Relaxed structures from a DFT study of interstitial O near the interface of amorphous Al2O3 on amorphous InGa3Zn2O8

They can include metastable forms and reference structures, such as a clean host or a free molecule. Learned potentials proposed many of the starting structures, and made any amorphous part.

A periodic cell (Al52Ga30In10O159Zn20, charge -2), relaxed in r2SCAN:
271
Lattice="11 0 0 0 11 0 0 0 25.3497" pbc="T T T"
In 2.513 3.856 0.288
O 7.864 9.34 0.305
Ga 8.389 4.066 0.393
O 0.406 9.96 0.383
Zn 7.323 0.223 0.514
Zn 3.707 0.72 0.708
O 5.708 7.174 0.847
Ga 5.551 5.188 0.918
Ga 3.441 7.292 0.992
Ga 9.637 9.166 0.98
O 3.697 5.429 1.096
O 5.856 3.158 1.185
O 8.987 5.615 1.221
O 1.573 7.764 1.243
In 0.04 6.263 1.325
Zn 10.941 2.973 1.574
O 3.079 2.334 1.663
O 8.999 2.92 1.71
O 0.459 1.102 1.822
O 3.373 10.161 1.771
Zn 1.544 9.693 1.966
O 6.29 0.335 2.183
O 9.065 10.57 2.189
O 0.721 4.529 2.393
O 9.929 7.861 2.401
Ga 6.103 2.088 2.611
O 3.956 7.815 2.741
O 6.024 5.436 2.776
Zn 8.404 6.447 2.884
Ga 10.372 0.435 3.148
Ga 5.66 7.242 3.175
O 7.301 7.982 3.194
Ga 2.843 2.034 3.421
Zn 8.743 3.662 3.408
In 7.355 10.012 3.431
Ga 3.935 9.924 3.48
O 0.459 9.889 3.644
O 4.688 2.529 3.849
Zn 4.786 4.552 3.889
O 1.02 6.764 3.932
O 7.295 2.413 3.991
Ga 10.799 8.135 4.006
Ga 1.288 4.841 4.098
O 2.937 0.396 4.168
O 10.023 1.842 4.336
Zn 2.889 7.151 4.31
O 8.748 5.244 4.396
O 5.495 9.824 4.426
O 1.781 2.957 4.566
O 3.138 5.204 4.686
O 3.019 8.945 5.018
O 8.64 10.651 4.984
O 5.157 7.212 5.068
Zn 1.689 10.389 5.158
Ga 8.335 1.484 5.254
Ga 5.515 2.429 5.546
O 5.91 4.24 5.627
O 10.088 7.998 5.664
O 0.548 4.694 5.841
Zn 10.709 2.923 5.875
Ga 4.7 8.84 5.94
O 6.683 1.169 6.196
In 7.796 4.976 6.273
Zn 4.802 5.868 6.342
O 8.778 2.853 6.523
In 2.469 3.827 6.504
Zn 10.759 6.309 6.607
O 4.06 2.395 6.718
In 9.099 9.523 6.7
O 0.604 10.284 6.693
O 4.552 10.429 6.992
O 7.066 9.121 7.208
O 0.957 2.454 7.438
Ga 6.324 10.787 7.404
O 9.208 5.73 7.515
O 1.373 7.022 7.468
O 6.303 6.014 7.6
O 3.673 5.06 7.707
O 4.231 8.02 7.737
Ga 0.877 8.718 7.741
Zn 1.494 0.594 7.752
O 8.817 0.212 8.08
Ga 4.429 1.874 8.433
O 10.134 8.796 8.425
In 8.002 2.192 8.466
Ga 3.858 9.74 8.643
O 6.098 1.125 8.73
Zn 2.918 6.683 8.678
In 6.171 7.781 8.775
O 3.125 0.695 8.869
Ga 5.404 4.798 8.866
O 2.04 9.449 8.925
O 7.097 3.988 8.994
Ga 0.347 2.73 9.204
Zn 8.769 5.127 9.28
O 9.623 3.206 9.512
O 4.478 3.259 9.637
O 5.476 9.651 9.626
O 0.233 0.855 9.683
O 1.609 3.932 9.794
Ga 9.556 10.948 9.789
O 4.833 6.263 9.892
O 7.816 7.215 9.908
Ga 9.529 7.858 9.87
O 10.167 6.22 10.31
Zn 1.899 10.998 10.339
O 8.166 1.008 10.543
Zn 6.256 0.202 10.57
O 2.245 6.881 10.674
Ga 3.065 3.294 10.802
O 9.768 9.453 10.914
In 0.792 5.362 11.198
O 2.999 9.786 11.316
O 2.399 1.71 11.477
In 9.114 2.624 11.642
Zn 7.713 6.32 11.71
Ga 4.263 6.39 11.669
Ga 2.165 8.31 11.921
O 5.22 1.037 11.977
O 10.968 3.522 12.031
O 3.443 4.653 12.003
O 8.16 4.489 12.068
O 5.943 6.949 12.284
Zn 3.607 0.158 12.545
O 10.196 1.045 12.72
Ga 0.975 1.517 12.709
O 8.375 7.88 12.847
Ga 9.771 9.084 12.755
O 0.557 8.307 12.933
O 3.422 7.46 13.002
Ga 6.114 1.898 13.293
O 0.623 5.619 13.267
O 1.842 10.997 13.428
O 7.951 2.112 13.532
O 5.94 3.712 13.522
Ga 6.611 8.243 13.462
Zn 4.082 4.188 13.736
O 6.474 10.048 13.688
Al 7.767 4.132 13.768
Al 0.093 4.049 13.862
O 1.244 2.704 14.009
Al 0.644 7.042 14.235
O 9.632 10.057 14.3
Ga 9.352 0.986 14.499
O 9.437 3.974 14.538
O 7.454 5.646 14.71
Al 3.7 7.493 14.836
O 5.424 1.355 14.96
O 4.163 5.699 15.023
O 5.693 7.633 15.016
O 3.268 9.316 15.042
Al 1.864 10.435 15.083
O 2.026 6.813 15.249
O 10.206 7.302 15.166
Al 6.396 10.858 15.227
O 3.212 3.407 15.414
Al 5.877 5.75 15.616
O 0.789 4.302 15.737
Al 9.856 8.993 15.728
O 7.998 0.387 15.826
Al 1.364 2.497 15.784
Al 2.468 5.116 15.805
Al 8.671 6.492 15.777
O 10.402 1.928 15.859
O 2.112 0.901 15.994
Al 4.673 2.625 16.046
O 8.224 8.285 16.047
O 0.54 9.627 16.024
O 5.755 4.039 16.318
Al 9.669 3.607 16.384
O 5.664 9.832 16.439
Al 6.536 8.252 16.684
Al 3.993 9.392 16.67
O 9.223 5.276 16.884
O 4.008 7.67 16.939
O 8.02 2.864 17.043
O 6.679 6.466 17.07
Al 8.028 1.163 17.433
O 4.263 1.661 17.414
O 2.564 5.293 17.549
O 2.825 10.146 17.628
O 1.556 2.579 17.708
Al 2.626 0.968 17.845
Al 6.762 3.895 17.779
Al 1.055 9.599 17.782
Al 2.873 6.965 18.103
O 6.573 0.624 18.247
O 10.353 3.481 18.169
O 1.411 7.932 18.216
O 10.279 9.152 18.31
Al 1.253 4.326 18.381
O 6.862 8.575 18.413
O 9.397 0.814 18.494
Al 10.951 1.826 18.54
O 0.92 0.235 18.57
Al 9.495 5.119 18.805
O 0.227 5.724 18.766
Al 7.287 6.804 18.832
O 5.462 3.456 18.932
O 7.621 4.89 18.945
Al 5.087 1.687 19.04
O 9.046 6.921 19.022
Al 10.789 7.466 19.027
Al 6.433 10.125 19.288
Al 9.493 10.284 19.438
O 3.351 0.998 19.592
O 3.532 6.793 19.709
O 4.849 9.413 19.754
O 2.053 4.168 20.03
O 5.995 6.389 19.99
O 0.538 1.935 20.242
O 7.949 10.11 20.252
Al 6.177 4.572 20.381
Al 1.06 0.178 20.48
O 5.659 0.749 20.515
O 7.174 2.982 20.565
O 9.759 4.722 20.639
Al 5.016 7.798 20.62
O 2.193 9.768 20.615
Al 3.868 10.602 20.636
Al 3.07 5.459 20.756
O 0.183 7.539 20.761
O 10.483 10.42 20.854
Al 1.445 3.015 21.255
Al 8.506 3.765 21.441
O 4.499 4.531 21.36
Al 0.097 5.777 21.48
Al 1.806 8.144 21.549
Al 6.861 1.578 21.658
O 6.383 8.359 21.677
O 1.891 6.234 21.811
O 3.69 8.1 21.894
Al 7.647 9.487 21.91
O 7.293 4.973 21.994
O 8.636 2.125 22.215
O 1.107 0.474 22.283
O 2.841 2.438 22.254
O 0.57 4.029 22.345
O 3.986 10.905 22.475
Al 4.316 3.344 22.656
Al 10.714 10.27 22.664
O 6.96 10.973 22.674
O 9.189 9.097 22.772
O 5.816 2.437 22.868
Al 2.591 0.838 23.049
O 10.234 6.057 23.048
O 0.922 8.893 23.083
Al 6.746 5.775 23.419
Al 4.323 7.847 23.485
Al 5.42 10.722 23.516
O 5.145 6.346 23.604
Al 9.434 7.512 23.603
Al 9.082 1.925 23.871
Al 10.978 4.505 23.902
O 10.215 0.564 24.083
O 7.757 7.102 24.066
O 5.469 9.082 24.189
O 9.45 3.666 24.256
O 4.198 3.451 24.418
O 2.987 8.002 24.646
O 2.281 0.565 24.722
Al 5.884 2.564 24.743
Al 1.176 8.458 24.826
O 5.291 0.798 24.923
O 7.651 1.875 24.911
O 6.782 4.602 24.852
O 0.736 2.705 25.102
O 1.024 5.313 25.055
O 10.374 7.824 25.078
Al 6.696 8.137 25.088
Al 0.613 0.832 25.321

A periodic cell (Al52Ga30In10O159Zn20), relaxed in HSE06:
271
Lattice="11 0 0 0 11 0 0 0 25.3497" pbc="T T T"
O 7.878 9.377 0.245
Ga 8.376 4.015 0.324
O 0.321 9.927 0.307
In 2.568 3.904 0.412
Zn 7.476 0.288 0.625
Zn 3.63 0.685 0.689
O 5.631 7.204 0.736
Ga 9.608 9.116 0.944
Ga 5.558 5.247 0.961
Ga 3.473 7.349 0.985
O 3.707 5.477 1.131
O 5.824 3.191 1.197
O 9.001 5.554 1.162
O 1.55 7.743 1.194
In 0.032 6.229 1.265
O 9.025 2.906 1.636
O 3.013 2.308 1.677
Zn 10.97 2.914 1.688
O 0.381 1.033 1.768
O 3.31 10.128 1.753
Zn 1.471 9.688 1.919
O 6.296 0.357 2.184
O 9.013 10.558 2.152
O 0.791 4.511 2.344
O 9.908 7.826 2.341
Ga 6.07 2.1 2.616
O 6.014 5.513 2.791
Zn 8.352 6.428 2.815
O 3.958 7.825 2.755
Ga 10.311 0.403 3.147
O 7.276 8.008 3.101
Ga 5.641 7.295 3.311
Zn 8.727 3.642 3.357
Ga 2.852 2.028 3.458
Ga 3.884 9.892 3.463
In 7.317 10.019 3.453
O 0.403 9.864 3.609
O 4.677 2.547 3.856
Zn 4.797 4.582 3.915
O 0.97 6.749 3.89
O 7.295 2.428 3.951
Ga 10.739 8.107 3.976
O 2.902 0.37 4.145
Ga 1.291 4.838 4.087
O 10.006 1.855 4.294
O 8.703 5.238 4.337
Zn 2.827 7.151 4.289
O 5.455 9.763 4.387
O 1.785 2.971 4.567
O 3.126 5.227 4.673
O 2.987 8.928 5.009
O 8.637 10.67 4.957
O 5.167 7.217 5.138
Zn 1.639 10.354 5.131
Ga 8.307 1.501 5.235
Ga 5.482 2.445 5.568
O 5.903 4.249 5.628
O 10.031 8.014 5.632
O 0.532 4.7 5.816
Zn 10.682 2.931 5.89
Ga 4.646 8.845 5.958
O 6.644 1.151 6.135
In 7.787 4.983 6.234
Zn 4.785 5.868 6.404
O 8.749 2.846 6.512
In 2.438 3.848 6.52
Zn 10.742 6.33 6.591
O 4.04 2.429 6.732
In 9.095 9.55 6.702
O 0.593 10.29 6.695
O 4.539 10.432 6.981
O 7.074 9.154 7.216
O 0.946 2.474 7.449
Ga 6.305 10.803 7.394
O 9.189 5.709 7.478
O 1.334 7.055 7.462
O 6.295 6.005 7.641
O 3.623 5.074 7.729
Zn 1.475 0.601 7.773
O 4.218 8.03 7.756
Ga 0.858 8.744 7.77
O 8.832 0.236 8.089
Ga 4.425 1.9 8.443
O 10.109 8.812 8.44
In 8.018 2.203 8.488
Ga 3.852 9.762 8.644
O 6.105 1.153 8.705
Zn 2.866 6.689 8.699
In 6.159 7.805 8.774
O 3.132 0.712 8.869
Ga 5.418 4.816 8.924
O 2.036 9.486 8.92
O 7.099 3.982 9.033
Ga 0.351 2.732 9.221
Zn 8.763 5.117 9.247
O 9.63 3.205 9.53
O 4.465 3.28 9.643
O 5.47 9.685 9.61
O 0.243 0.86 9.688
O 1.587 3.939 9.845
Ga 9.57 10.951 9.797
O 4.834 6.281 9.942
O 7.773 7.282 9.943
Ga 9.489 7.886 9.887
Zn 1.922 0.024 10.357
O 10.067 6.226 10.355
Zn 6.267 0.229 10.566
O 8.192 1.015 10.562
O 2.114 6.887 10.639
Ga 3.061 3.321 10.824
O 9.767 9.461 10.948
In 0.72 5.383 11.195
O 2.977 9.776 11.338
O 2.416 1.726 11.505
In 9.129 2.608 11.672
Zn 7.791 6.309 11.727
Ga 4.383 6.35 11.74
Ga 2.175 8.267 11.897
O 3.531 4.643 12.028
O 5.283 1.008 12.051
O 10.948 3.548 12.056
O 8.148 4.451 12.117
O 6.025 6.912 12.373
Zn 3.651 0.125 12.547
O 10.259 1.065 12.788
Ga 1.04 1.516 12.781
Ga 9.817 9.078 12.79
O 8.45 7.841 12.926
O 3.456 7.438 12.98
O 0.592 8.305 12.969
O 0.657 5.626 13.286
Ga 6.162 1.855 13.383
O 1.918 0.022 13.489
Ga 6.69 8.227 13.518
O 8.003 2.104 13.591
O 5.962 3.66 13.663
Al 0.111 4.054 13.833
Zn 4.086 4.128 13.767
Al 7.79 4.092 13.81
O 6.53 10.019 13.765
O 1.322 2.774 14.025
Al 0.689 7.042 14.258
O 9.67 10.023 14.356
Ga 9.405 0.954 14.542
O 9.491 4.029 14.58
O 7.46 5.607 14.765
Al 3.716 7.479 14.815
O 4.175 5.689 15.02
O 5.503 1.346 15.076
O 5.741 7.597 15.071
O 3.326 9.281 15.066
Al 1.943 10.433 15.126
O 2.065 6.801 15.274
O 10.282 7.259 15.259
Al 6.456 10.831 15.298
O 3.275 3.413 15.492
Al 5.855 5.771 15.619
Al 8.732 6.47 15.721
Al 1.436 2.505 15.8
O 0.805 4.293 15.847
Al 9.908 8.973 15.802
O 8.057 0.365 15.88
O 10.498 1.917 15.854
Al 2.509 5.117 15.851
O 2.186 0.917 16.019
O 0.608 9.614 16.029
Al 4.783 2.674 16.129
O 8.259 8.213 16.072
Al 9.805 3.572 16.375
O 5.82 4.103 16.463
O 5.713 9.786 16.482
Al 6.572 8.206 16.718
Al 4.046 9.348 16.697
O 9 5.178 16.923
O 8.123 2.863 16.983
O 4.075 7.639 16.994
O 6.702 6.376 17.156
Al 7.308 4.385 17.413
Al 8.031 1.19 17.457
O 4.296 1.775 17.516
O 2.624 5.292 17.595
O 2.872 10.158 17.602
O 1.586 2.573 17.745
Al 1.116 9.599 17.773
Al 2.662 0.979 17.856
Al 2.924 6.963 18.142
O 10.383 3.493 18.194
O 1.473 7.947 18.246
O 10.3 9.133 18.24
O 6.597 0.552 18.264
Al 1.26 4.337 18.351
O 6.912 8.546 18.438
O 9.422 0.827 18.492
Al 10.98 1.825 18.537
O 0.949 0.224 18.57
O 0.21 5.744 18.615
Al 9.544 5.101 18.939
Al 7.347 6.851 18.905
Al 10.838 7.46 18.992
Al 5.124 1.444 19.058
O 7.631 4.887 19.079
O 9.092 6.909 19.069
O 5.717 3.115 19.351
Al 6.468 10.065 19.358
Al 9.537 10.279 19.392
O 3.407 0.903 19.613
O 4.82 9.38 19.674
O 3.571 6.789 19.76
O 1.997 4.24 20.069
O 6.075 6.489 20.098
O 0.569 1.923 20.237
O 8.022 10.095 20.244
O 6.686 3.013 20.429
Al 1.081 0.173 20.466
O 5.75 0.587 20.549
Al 6.313 4.791 20.578
Al 5.004 7.849 20.64
O 2.178 9.746 20.606
O 9.885 4.762 20.678
O 0.268 7.508 20.723
Al 3.848 10.495 20.665
Al 3.075 5.48 20.807
O 10.514 10.395 20.818
Al 1.417 3.033 21.245
O 4.529 4.59 21.385
Al 0.153 5.839 21.54
Al 1.819 8.161 21.548
O 6.334 8.563 21.647
Al 6.78 1.624 21.66
O 1.913 6.23 21.91
O 3.679 8.185 21.887
Al 7.676 9.578 21.916
O 8.446 2.382 22.075
Al 8.996 4.253 22.134
O 7.352 4.988 22.091
O 1.115 0.454 22.267
O 2.807 2.48 22.259
O 0.484 3.957 22.396
O 3.995 10.938 22.472
Al 10.724 10.24 22.618
O 7.054 0.084 22.742
Al 4.279 3.39 22.666
O 9.192 9.102 22.752
O 5.751 2.449 22.881
O 9.923 6 22.852
Al 2.585 0.854 23.04
O 0.912 8.869 23.052
Al 6.689 5.823 23.485
O 5.099 6.392 23.469
Al 4.309 7.912 23.481
Al 5.441 10.788 23.517
Al 9.366 7.501 23.563
Al 8.891 1.835 23.685
O 10.13 0.589 23.961
O 9.385 3.663 24.02
Al 0.16 4.026 24.086
O 7.694 7.159 24.063
O 5.457 9.144 24.169
O 4.153 3.489 24.428
O 2.978 8.032 24.635
O 2.202 0.579 24.699
Al 5.799 2.571 24.771
Al 1.156 8.428 24.793
O 5.219 0.839 24.921
O 7.613 1.932 24.898
O 6.76 4.645 24.871
O 1.022 5.21 25.019
O 10.374 7.746 25.003
O 0.652 2.653 25.1
Al 6.666 8.214 25.082
Al 0.518 0.784 25.272

A periodic cell (Al52Ga30In10O159Zn20), relaxed in HSE06:
271
Lattice="11 0 0 0 11 0 0 0 25.3497" pbc="T T T"
Ga 8.389 4.012 0.333
O 7.892 9.396 0.253
O 0.328 9.936 0.303
In 2.573 3.91 0.416
Zn 7.535 0.317 0.645
Zn 3.644 0.689 0.686
O 5.628 7.203 0.723
Ga 9.621 9.12 0.946
Ga 5.557 5.244 0.982
Ga 3.487 7.357 0.983
O 3.708 5.482 1.141
O 5.817 3.193 1.2
O 9.023 5.547 1.171
O 1.562 7.754 1.194
In 0.05 6.233 1.266
O 9.032 2.896 1.642
O 3.022 2.31 1.673
Zn 10.976 2.917 1.693
O 3.322 10.128 1.744
O 0.393 1.036 1.774
Zn 1.48 9.704 1.919
O 6.306 0.358 2.168
O 9.024 10.572 2.151
O 0.814 4.51 2.334
O 9.917 7.832 2.339
Ga 6.071 2.097 2.615
O 6.019 5.518 2.801
Zn 8.364 6.429 2.817
O 3.97 7.83 2.756
O 7.283 8.012 3.082
Ga 10.322 0.409 3.156
Ga 5.652 7.299 3.323
Zn 8.734 3.635 3.364
In 7.323 10.023 3.447
Ga 2.859 2.025 3.453
Ga 3.891 9.885 3.456
O 0.412 9.867 3.61
O 7.301 2.419 3.947
O 4.682 2.542 3.857
Zn 4.804 4.578 3.922
O 0.974 6.745 3.875
Ga 10.749 8.109 3.974
O 2.908 0.365 4.134
Ga 1.302 4.833 4.084
O 10.011 1.86 4.302
O 8.701 5.235 4.337
Zn 2.829 7.15 4.282
O 5.463 9.758 4.379
O 1.797 2.971 4.563
O 3.133 5.232 4.672
O 2.996 8.924 5.005
O 8.647 10.667 4.952
O 5.184 7.216 5.144
Zn 1.653 10.354 5.136
Ga 8.307 1.496 5.238
Ga 5.479 2.434 5.573
O 5.902 4.238 5.63
O 10.036 8.009 5.625
O 0.535 4.698 5.809
Zn 10.671 2.939 5.906
Ga 4.655 8.843 5.957
O 6.643 1.139 6.13
In 7.782 4.981 6.234
Zn 4.779 5.868 6.404
O 8.742 2.84 6.516
In 2.436 3.84 6.522
Zn 10.747 6.328 6.592
O 4.035 2.417 6.732
In 9.098 9.543 6.699
O 0.606 10.285 6.696
O 4.541 10.429 6.978
O 7.075 9.148 7.208
Ga 6.307 10.796 7.398
O 0.942 2.477 7.454
O 9.196 5.694 7.471
O 1.346 7.046 7.457
O 6.296 5.995 7.634
O 3.623 5.066 7.726
O 4.223 8.025 7.749
Zn 1.466 0.602 7.782
Ga 0.867 8.735 7.768
O 8.835 0.228 8.089
Ga 4.421 1.89 8.444
O 10.114 8.788 8.419
In 8.017 2.198 8.495
Ga 3.853 9.754 8.64
O 6.105 1.149 8.702
Zn 2.87 6.68 8.708
In 6.161 7.796 8.769
O 3.13 0.7 8.869
Ga 5.417 4.807 8.919
O 2.042 9.468 8.929
O 7.099 3.979 9.039
Ga 0.352 2.732 9.231
Zn 8.762 5.119 9.244
O 9.629 3.202 9.532
O 4.463 3.273 9.639
O 5.476 9.68 9.599
O 0.248 0.855 9.684
Ga 9.569 10.954 9.8
O 1.59 3.936 9.852
O 4.826 6.277 9.925
O 7.783 7.256 9.921
Ga 9.496 7.875 9.874
O 10.081 6.22 10.348
Zn 1.927 0.006 10.362
Zn 6.265 0.221 10.567
O 8.188 1.014 10.557
O 2.133 6.873 10.658
Ga 3.064 3.313 10.827
O 9.777 9.453 10.927
In 0.722 5.376 11.21
O 2.984 9.763 11.348
O 2.411 1.72 11.502
In 9.119 2.614 11.675
Ga 4.374 6.349 11.725
Zn 7.793 6.3 11.721
Ga 2.184 8.256 11.921
O 5.27 1.022 12.033
O 3.542 4.635 12.026
O 10.942 3.543 12.062
O 8.139 4.448 12.134
O 6.023 6.9 12.345
Zn 3.647 0.122 12.553
O 10.247 1.061 12.768
Ga 1.027 1.514 12.768
Ga 9.818 9.059 12.766
O 8.441 7.841 12.892
O 3.466 7.417 12.994
O 0.593 8.286 12.975
O 0.644 5.609 13.295
Ga 6.159 1.862 13.361
O 1.901 0.016 13.478
Ga 6.681 8.205 13.506
O 7.995 2.092 13.58
O 5.967 3.656 13.709
O 6.519 10.005 13.722
Al 7.79 4.103 13.835
Zn 4.105 4.168 13.77
Al 0.094 4.044 13.856
O 1.278 2.744 14.039
Al 0.68 7.022 14.273
O 9.674 10.023 14.318
Ga 9.402 0.956 14.521
O 9.474 3.991 14.601
O 7.468 5.601 14.801
Al 3.738 7.459 14.835
O 5.482 1.323 15.037
O 4.205 5.67 15.072
O 5.737 7.596 15.054
O 3.298 9.275 15.053
Al 1.916 10.423 15.114
O 2.074 6.776 15.266
O 10.261 7.245 15.252
Al 6.444 10.814 15.252
O 3.258 3.395 15.462
Al 5.894 5.74 15.694
Al 9.895 8.959 15.743
O 8.05 0.343 15.841
Al 1.404 2.494 15.809
O 0.816 4.286 15.85
Al 8.712 6.45 15.815
O 10.459 1.91 15.888
Al 2.514 5.099 15.856
O 2.161 0.904 16.018
O 0.581 9.612 16.034
Al 4.74 2.631 16.079
O 8.261 8.234 16.075
Al 9.753 3.583 16.413
O 5.691 9.793 16.446
O 5.763 4.051 16.536
Al 6.565 8.231 16.702
Al 4.027 9.355 16.674
O 9.103 5.191 16.974
O 4.056 7.647 16.973
O 8.102 2.803 17.077
O 6.682 6.451 17.158
Al 8.063 1.097 17.439
O 4.306 1.726 17.482
O 2.628 5.282 17.602
O 2.867 10.152 17.609
O 1.595 2.564 17.747
Al 7.004 3.965 17.779
Al 1.104 9.598 17.779
Al 2.656 0.968 17.852
Al 2.921 6.962 18.128
O 6.614 0.482 18.231
O 10.396 3.481 18.212
O 1.473 7.943 18.237
O 10.325 9.141 18.296
Al 1.256 4.329 18.354
O 6.915 8.576 18.428
O 9.431 0.794 18.509
Al 10.983 1.815 18.537
O 0.961 0.227 18.583
O 0.24 5.748 18.676
Al 9.536 5.128 18.867
Al 7.342 6.862 18.854
Al 5.152 1.377 19.005
O 9.09 6.929 19.034
Al 10.838 7.471 18.99
O 5.928 3.034 19.113
O 7.595 4.932 19.113
Al 6.49 10.051 19.37
Al 9.541 10.259 19.428
O 3.447 0.908 19.604
O 3.586 6.804 19.747
O 4.829 9.41 19.698
O 2.016 4.222 20.066
O 6.107 6.57 20.13
O 0.569 1.926 20.24
O 8.027 10.068 20.272
O 6.573 3.119 20.398
Al 1.061 0.183 20.482
O 5.818 0.643 20.523
O 9.852 4.802 20.646
O 2.16 9.758 20.607
Al 6.336 4.917 20.682
O 0.239 7.559 20.728
Al 4.996 7.885 20.663
Al 3.817 10.495 20.666
Al 3.061 5.495 20.778
O 10.5 10.424 20.857
Al 1.407 3.042 21.249
O 4.532 4.625 21.357
Al 0.117 5.88 21.485
Al 6.793 1.668 21.646
Al 1.799 8.175 21.554
O 6.29 8.626 21.711
O 1.883 6.232 21.871
O 3.657 8.196 21.895
Al 7.672 9.6 21.948
O 8.451 2.408 22.056
Al 9.043 4.274 22.136
O 7.377 5.002 22.143
O 1.129 0.47 22.279
O 2.808 2.515 22.268
O 0.418 3.933 22.381
O 4.008 10.966 22.452
Al 10.724 10.259 22.645
Al 4.285 3.43 22.658
O 7.065 0.127 22.751
O 9.924 6.017 22.839
O 9.189 9.118 22.779
O 5.774 2.514 22.859
Al 2.601 0.88 23.045
O 0.912 8.882 23.061
O 5.119 6.405 23.436
Al 6.707 5.839 23.537
Al 4.326 7.928 23.479
Al 5.45 10.799 23.508
Al 9.376 7.512 23.571
Al 8.884 1.847 23.672
O 10.129 0.606 23.964
O 9.386 3.671 24.029
Al 0.164 4.026 24.084
O 7.706 7.178 24.092
O 5.453 9.168 24.199
O 4.163 3.524 24.421
O 2.988 8.028 24.63
O 2.211 0.589 24.699
Al 5.801 2.594 24.765
Al 1.168 8.433 24.797
O 5.2 0.875 24.886
O 7.615 1.95 24.897
O 6.767 4.654 24.898
O 1.03 5.214 25.007
O 10.388 7.747 25.009
O 0.661 2.659 25.103
Al 6.671 8.239 25.103
Al 0.527 0.795 25.275
